First-principles data

C16H22N2O20P4Zn3 [P-1] by r2SCAN+rVV10 => occupation n_2p per C atom 2.7, occupied C 2p band center relative to the valence band maximum -5.15 eV, occupation n_3p per P atom 1.3, occupied P 3p band center relative to the valence band maximum -5.52 eV, occupation n_2p per O atom 5.0, occupied O 2p band center relative to the valence band maximum -3.41 eV
ScRh2Sn [P4/mmm] by r²SCAN => occupation n_5p per Sn atom 2.7, occupied Sn 5p band center relative to the Fermi level -4.31 eV
Mg3Rh5Si2 [P4/mbm] by r²SCAN => occupation n_4d per Rh atom 8.7, occupied Rh 4d band center relative to the Fermi level -2.69 eV, occupation n_3p per Si atom 2.8, occupied Si 3p band center relative to the Fermi level -4.70 eV
K2NaLiS2 [Ibam] by r²SCAN => occupation n_3p per K atom 6.0, occupied K 3p band center relative to the valence band maximum -13.30 eV, occupation n_3p per S atom 5.4, occupied S 3p band center relative to the valence band maximum -0.76 eV
C6H6CdN4 [P-1] by r2SCAN+rVV10 => occupation n_1s per H atom 0.7, occupied H 1s band center relative to the valence band maximum -5.75 eV
Y2Pt3Al4Si [P-4m2] by r²SCAN => occupation n_4d per Y atom 2.0, occupied Y 4d band center relative to the Fermi level -2.53 eV, occupation n_5d per Pt atom 9.0, occupied Pt 5d band center relative to the Fermi level -4.01 eV, occupation n_3p per Al atom 2.2, occupied Al 3p band center relative to the Fermi level -3.64 eV
LaPd4GaAl2 [R-3m] by r²SCAN => occupation n_5d per La atom 2.0, occupied La 5d band center relative to the Fermi level -2.00 eV, occupation n_4f per La atom 0.2, occupied La 4f band center relative to the Fermi level -1.89 eV, occupation n_4d per Pd atom 9.3, occupied Pd 4d band center relative to the Fermi level -3.76 eV
BaNdCo2O5 [P4/mmm] by r2SCAN+U => occupation n_2p per O atom 5.1, occupied O 2p band center relative to the Fermi level -2.75 eV
ZrCo3Si2 [C2/m] by r²SCAN => occupation n_4d per Zr atom 3.1, occupied Zr 4d band center relative to the Fermi level -2.68 eV, occupation n_3d per Co atom 8.0, occupied Co 3d band center relative to the Fermi level -2.12 eV, occupation n_3p per Si atom 3.0, occupied Si 3p band center relative to the Fermi level -4.02 eV
Fe4Pd3Pt [Pmma] by r²SCAN => occupation n_3d per Fe atom 6.5, occupied Fe 3d band center relative to the Fermi level -3.21 eV, occupation n_4d per Pd atom 9.3, occupied Pd 4d band center relative to the Fermi level -3.47 eV, occupation n_5d per Pt atom 9.1, occupied Pt 5d band center relative to the Fermi level -3.74 eV
WMnCo [Imma] by r²SCAN => occupation n_5d per W atom 5.1, occupied W 5d band center relative to the Fermi level -2.75 eV, occupation n_3d per Mn atom 5.7, occupied Mn 3d band center relative to the Fermi level -3.05 eV, occupation n_3d per Co atom 7.8, occupied Co 3d band center relative to the Fermi level -2.37 eV
SrNb3Se6 [P63/mcm] by r2SCAN+rVV10 => occupation n_4d per Nb atom 4.2, occupied Nb 4d band center relative to the Fermi level -2.56 eV, occupation n_4p per Se atom 4.5, occupied Se 4p band center relative to the Fermi level -3.29 eV
ScZr2Ni3 [P4/mmm] by r²SCAN => occupation n_3d per Sc atom 1.9, occupied Sc 3d band center relative to the Fermi level -2.18 eV, occupation n_4d per Zr atom 3.2, occupied Zr 4d band center relative to the Fermi level -2.60 eV, occupation n_3d per Ni atom 8.8, occupied Ni 3d band center relative to the Fermi level -2.25 eV
ScRh2B3 [Cmcm] by r²SCAN => occupation n_3d per Sc atom 1.7, occupied Sc 3d band center relative to the Fermi level -3.21 eV, occupation n_4d per Rh atom 8.1, occupied Rh 4d band center relative to the Fermi level -3.49 eV, occupation n_2p per B atom 2.5, occupied B 2p band center relative to the Fermi level -4.73 eV
Sc2Cu [Cmcm] by r²SCAN => occupation n_3d per Sc atom 1.9, occupied Sc 3d band center relative to the Fermi level -1.27 eV, occupation n_3d per Cu atom 9.7, occupied Cu 3d band center relative to the Fermi level -3.31 eV
K2YIO6 [Fm-3m] by r²SCAN => occupation n_3p per K atom 6.0, occupied K 3p band center relative to the valence band maximum -11.35 eV, occupation n_4d per Y atom 1.3, occupied Y 4d band center relative to the valence band maximum -3.12 eV, occupation n_5p per I atom 1.4, occupied I 5p band center relative to the valence band maximum -6.07 eV